Calculated properties

crystal & system & method & remark & result \\
\hline
GeH2F–SiH3 + H2O (aqueous Ge–Si cleavage, SiGe cluster model) & 3 additional explicit water molecules, pure water, direct pathway without an adduct & LC-ωPBE-D3(BJ)/SMD//B3LYP-D4 & this method missed its lab check; ωB97M-V's barriers for Ge and SiGe are far above those from measured etch rates & Gibbs energy barrier at 25 °C (largest rise from the reactants or any minimum reached first) 171.5 kJ/mol; log10 of the Eyring rate per bond in s⁻¹ (25 °C, in pure water) -17.2 \\
the aqueous cleavage of the B-O bond of B(OH)2-OSi(OH)3 (a cluster model of borosilicate glass) by acid hydrolysis with H3O⁺ & 4 further explicit waters, etchant at 1 mol/L, associative path & PBE0-D3(BJ)/SMD//B3LYP-D4 & this method missed its lab check; probably too high, as the hydronium must stay beside the bond & Gibbs energy barrier at 25 °C (largest rise from the reactants or any minimum reached first) 61.0 kJ/mol; log10 of the Eyring rate per bond in s⁻¹ (25 °C, 1 mol/L of etchant) 2.1 \\
aqueous-phase Si–Br bond breaking induced by the HF2⁻ ion in Si(SiH3)3–Br (model cluster for halogen-etched silicon) & 1 M etchant, 2 more waters treated explicitly, associative channel & PBE0-D3(BJ)/SMD//B3LYP-D4 & this method missed its lab check; rough, as its top isn't a saddle & Gibbs energy barrier at 25 °C (largest rise from the reactants or any minimum reached first) 33.7 kJ/mol; log10 of the Eyring rate per bond in s⁻¹ (25 °C, 1 mol/L of etchant) 6.9 \\
aqueous oxidation of the Si-H bond of Si-H at a corner of a ten-atom cage cut from silicon and capped with H, as on a (111) face (a cluster model of silicon) by ClO⁻ & 1 M etchant, +3 explicit H2O, multi-step oxidation & PBE0-D3(BJ)/SMD//B3LYP-D4 & this method missed its lab check; only the oxidant's O transfer was searched, and its Cl transfer may be much faster & Gibbs energy barrier at 25 °C (largest rise from the reactants or any minimum reached first) 76.4 kJ/mol; log10 of the Eyring rate per bond in s⁻¹ (25 °C, 1 mol/L of etchant) -0.6 \\
aqueous cleavage of the Si-N bond of SiCl(OH)2-NHSiH3 (a cluster model of nitride with leftover Cl) by HO2⁻ (keeping its O-O bond) & 1 M etchant, 3 more waters treated explicitly, associative channel & DLPNO-CCSD(T)/CBS//B3LYP-D4 plus ωB97M-V/SMD solvation & this method missed its lab check; ωB97M-V's Si-N barriers are far below those from measured etch rates & Gibbs energy barrier at 25 °C (largest rise from the reactants or any minimum reached first) 65.8 kJ/mol; log10 of the Eyring rate per bond in s⁻¹ (25 °C, 1 mol/L of etchant) 1.3 \\
the aqueous cleavage of the W-O bond of WO2(OH)-OWO2OH (a cluster model of WO3) by Cl⁻ & 3 further explicit waters, etchant at 1 mol/L, an alternative to the lowest path found, a path on which the metal first binds the new group & PBE0-D3(BJ)/SMD//B3LYP-D4 & this method missed its lab check; the metal has fewer neighbors than in many solids, so may react far more easily than its film; the metal may hold too few waters; ωB97M-V's barriers on metals are below measured ones; forms with a further bridge, which can be much lower, were left out & Gibbs energy barrier at 25 °C (largest rise from the reactants or any minimum reached first) 49.8 kJ/mol \\
the aqueous cleavage of the Si-Si bond of Si(SiH3)(SnH3)(OH)-SiH3 (a cluster model of SiGeSn) by HF2⁻ & 3 further explicit waters, etchant at 1 mol/L, associative path & ωB97M-V/SMD//B3LYP-D4 & this method missed its lab check & Gibbs energy barrier at 25 °C (largest rise from the reactants or any minimum reached first) 70.1 kJ/mol; log10 of the Eyring rate per bond in s⁻¹ (25 °C, 1 mol/L of etchant) 0.5; log10 of the second-order Eyring rate constant per bond in L mol⁻¹ s⁻¹ (25 °C, dilute limit) 0.5 \\
aqueous oxidation of the Ge-Ge bond of GeH3-GeH3 (a cluster model of germanium) by H2O2 with HF & one-step oxidation by 1 molar preassociated etchant with 3 added explicit waters & LC-ωPBE-D3(BJ)/SMD//B3LYP-D4 & this method missed its lab check; B3LYP-D4 and ωB97M-V disagree, so the saddle may be misplaced; ωB97M-V's barriers for Ge and SiGe are far above those from measured etch rates & Gibbs energy barrier at 25 °C (largest rise from the reactants or any minimum reached first) 196.6 kJ/mol; log10 of the Eyring rate per bond in s⁻¹ (25 °C, 1 mol/L of preassociated etchant) -21.7 \\
aqueous cleavage of the Si-B bond of SiF3-BH3⁻ (a cluster model of boron-doped silicon) by HF & 1 M etchant, 3 more waters treated explicitly, associative channel & ωB97M-V/SMD//B3LYP-D4 & this method missed its lab check & Gibbs energy barrier at 25 °C (largest rise from the reactants or any minimum reached first) 120.6 kJ/mol; log10 of the Eyring rate per bond in s⁻¹ (25 °C, 1 mol/L of etchant) -8.3; log10 of the second-order Eyring rate constant per bond in L mol⁻¹ s⁻¹ (25 °C, dilute limit) -8.3 \\
Sn–O bond cleavage in Sn(OH)F2-OSn(OH)3 (a cluster model of SnO2) by F⁻ in aqueous solution & with 3 extra explicit water molecules and 1 M etchant, route where the new group first attaches to the metal & ωB97M-V/C-PCM//B3LYP-D4 & this method missed its lab check; the metal has fewer neighbors than in many solids, so may react far more easily than its film; the metal may hold too few waters; ωB97M-V's barriers on metals are below measured ones; forms with a further bridge, which can be much lower, were left out & Gibbs energy barrier at 25 °C (largest rise from the reactants or any minimum reached first) 71.6 kJ/mol; log10 of the Eyring rate per bond in s⁻¹ (25 °C, 1 mol/L of etchant) 0.3 \\
Zn–O scission by OH⁻(aq) in a cluster model of In, Ga, Zn or Sn oxide such as IGZO or ITO (Zn(OH)(H2O)2–OSn(OH)3) & hydrolysis in 1 M etchant with 3 extra explicit solvent waters & ωB97M-V/C-PCM//B3LYP-D4 & this method missed its lab check; the metal has fewer neighbors than in many solids, so may react far more easily than its film; the metal may hold too few waters; ωB97M-V's barriers on metals are below measured ones; forms with a further bridge, which can be much lower, were left out & Gibbs energy barrier at 25 °C (largest rise from the reactants or any minimum reached first) 49.6 kJ/mol; log10 of the Eyring rate per bond in s⁻¹ (25 °C, 1 mol/L of etchant) 4.1 \\
aqueous cleavage of the Si-N bond of Si(OPO(OH)2)(OH)2-NHSiH3 (a cluster model of nitride in phosphoric acid) by H2PO4⁻ & 1 M etchant, 3 more waters treated explicitly, associative channel & ωB97M-V/SMD//B3LYP-D4 & this method missed its lab check; ωB97M-V's Si-N barriers are far below those from measured etch rates & Gibbs energy barrier at 25 °C (largest rise from the reactants or any minimum reached first) 34.5 kJ/mol; log10 of the Eyring rate per bond in s⁻¹ (25 °C, 1 mol/L of etchant) 6.7 \\
the aqueous cleavage of the Si-Ge bond of SiH3-GeH3 (a cluster model of SiGe) by OH⁻ with N(CH3)4⁺ & 3 further explicit waters, etchant at 1 mol/L, its parts already together, associative path & ωB97M-V/SMD//B3LYP-D4 & this method missed its lab check; ωB97M-V's barriers for Ge and SiGe are far above those from measured etch rates & Gibbs energy barrier at 25 °C (largest rise from the reactants or any minimum reached first) 45.9 kJ/mol; log10 of the Eyring rate per bond in s⁻¹ (25 °C, 1 mol/L of preassociated etchant) 4.7 \\
aqueous-phase attack of the HF2⁻ ion that cleaves the Si–N bond of Si(OH)3-NH2 (a cluster representing silicon nitride) & 1 further explicit water, etchant at 1 mol/L, associative path & LC-ωPBE-D3(BJ)/SMD//B3LYP-D4 & this method missed its lab check; with so few waters the barrier may be far off; ωB97M-V's Si-N barriers are far below those from measured etch rates & Gibbs energy barrier at 25 °C (largest rise from the reactants or any minimum reached first) 56.6 kJ/mol; log10 of the Eyring rate per bond in s⁻¹ (25 °C, 1 mol/L of etchant) 2.9 \\
the aqueous cleavage of the Si-N bond of Si(NH2)2F-NHSiH3 (a cluster model of silicon nitride) by HCl & 3 further explicit waters, etchant at 1 mol/L, its parts already together, an alternative to the lowest path found, associative path & ωB97M-V/C-PCM//B3LYP-D4 & this method missed its lab check; ωB97M-V's Si-N barriers are far below those from measured etch rates & Gibbs energy barrier at 25 °C (largest rise from the reactants or any minimum reached first) 74.5 kJ/mol \\
the aqueous cleavage of the W-N bond of WO2(OH)-NHWO2OH (a cluster model of the oxidised surface of a nitride of W) by HF2⁻ & 3 further explicit waters, etchant at 1 mol/L, an alternative to the lowest path found, a path on which the metal first binds the new group & ωB97M-V/SMD//B3LYP-D4 & this method missed its lab check; the metal has fewer neighbors than in many solids, so may react far more easily than its film; the metal may hold too few waters; ωB97M-V's barriers on metals are below measured ones; forms with a further bridge, which can be much lower, were left out & Gibbs energy barrier at 25 °C (largest rise from the reactants or any minimum reached first) 39.7 kJ/mol \\
HCl-assisted oxidation by H2O2 in water of the Ge-Si bond in a GeH(SiH3)(OH)-SiH3 cluster representing SiGe & 3 additional explicit water molecules, 1 M preassociated etchant, stepwise oxidation & PBE0-D3(BJ)/SMD//B3LYP-D4 & this method missed its lab check; ωB97M-V's barriers for Ge and SiGe are far above those from measured etch rates & Gibbs energy barrier at 25 °C (largest rise from the reactants or any minimum reached first) 88.6 kJ/mol; log10 of the Eyring rate per bond in s⁻¹ (25 °C, 1 mol/L of preassociated etchant) -2.7 \\
Si-H bond scission in Si(OSiH3)(SiH3)2-H by water, helped by H3PO4, in aqueous solution (cluster model of native silicon oxide) & 1 M etchant, 3 more waters treated explicitly, associative channel & PBE0-D3(BJ)/SMD//B3LYP-D4 & this method missed its lab check & Gibbs energy barrier at 25 °C (largest rise from the reactants or any minimum reached first) 92.4 kJ/mol; log10 of the Eyring rate per bond in s⁻¹ (25 °C, 1 mol/L of etchant) -3.4 \\
Si–Si bond scission by aqueous HF2⁻ in SiH2(OH)-Si(SiH3)2GeH3 (SiGe cluster model) & 1 M etchant, 3 more waters treated explicitly, associative channel & PBE0-D3(BJ)/SMD//B3LYP-D4 & this method missed its lab check; rough, as its top isn't a saddle & Gibbs energy barrier at 25 °C (largest rise from the reactants or any minimum reached first) 59.3 kJ/mol; log10 of the Eyring rate per bond in s⁻¹ (25 °C, 1 mol/L of etchant) 2.4 \\
the aqueous cleavage of the Si-O bond of Si(OH)F2-OSiH3 (a cluster model of SiO2) by water & 6 further explicit waters, in pure water, an alternative to the lowest path found, associative path & LC-ωPBE-D3(BJ)/SMD//B3LYP-D4 & this method missed its lab check & Gibbs energy barrier at 25 °C (largest rise from the reactants or any minimum reached first) 38.2 kJ/mol \\
aqueous cleavage of the Si-Si bond of SiH2-SiH2 in the ring SiH2(SiH2)5 (a cluster model of amorphous silicon) by HF & 1 M etchant, 3 more waters treated explicitly, associative channel & ωB97M-V/SMD//B3LYP-D4 & this method missed its lab check & Gibbs energy barrier at 25 °C (largest rise from the reactants or any minimum reached first) 99.9 kJ/mol; log10 of the Eyring rate per bond in s⁻¹ (25 °C, 1 mol/L of etchant) -4.7; log10 of the second-order Eyring rate constant per bond in L mol⁻¹ s⁻¹ (25 °C, dilute limit) -4.7 \\
breaking of the Si-N bond by F⁻(aq) in silicon nitride modeled as the cluster Si(NHSiH3)F2-NHSiH3 & plus 3 explicit H2O, etchant conc. 1 M, proceeding associatively on a path other than the lowest found & ωB97M-V/SMD//B3LYP-D4 & this method missed its lab check; ωB97M-V's Si-N barriers are far below those from measured etch rates & Gibbs energy barrier at 25 °C (largest rise from the reactants or any minimum reached first) 63.3 kJ/mol \\
the aqueous cleavage of the Si-N bond of Si(SiH3)2(NH2)-NHSiH3 (a cluster model of silicon-rich nitride) by HF with H3O⁺ & 3 further explicit waters, etchant at 1 mol/L, its parts already together, associative path & ωB97M-V/SMD//B3LYP-D4 & this method missed its lab check; probably overstates the barrier, as another protonated group would leave first; rough, as its top isn't a saddle; ωB97M-V's Si-N barriers are far below those from measured etch rates & Gibbs energy barrier at 25 °C (largest rise from the reactants or any minimum reached first) 21.2 kJ/mol; log10 of the Eyring rate per bond in s⁻¹ (25 °C, 1 mol/L of preassociated etchant) 9.1 \\
oxidation of the Si–H bond in the silicon cluster model SiH(SiH3)F–H by HO2⁻ in aqueous solution & 1 M etchant, +3 explicit H2O, multi-step oxidation & ωB97M-V/SMD//B3LYP-D4 & this method missed its lab check; probably too high, as this functional overestimates saddles with a long O-O bond & Gibbs energy barrier at 25 °C (largest rise from the reactants or any minimum reached first) 72.3 kJ/mol; log10 of the Eyring rate per bond in s⁻¹ (25 °C, 1 mol/L of etchant) 0.1; log10 of the second-order Eyring rate constant per bond in L mol⁻¹ s⁻¹ (25 °C, dilute limit) 6.0 \\